First-principles data

SrCaAlTaO6 (I-4) / TASK / computed excess of the least direct gap over the band gap in TASK: 0.00 eV